Simulation summary

[DFT-PBE] GeZrO₄ [P2₁/m, monoclinic]: D_calc = 5.261 g cm⁻³, mean NN distance = 1.857 Å, unit-cell parameter a = 5.628 Å, cell length b = 3.715 Å, c-axis lattice parameter = 7.042 Å, conventional unit-cell parameter β = 102.3 deg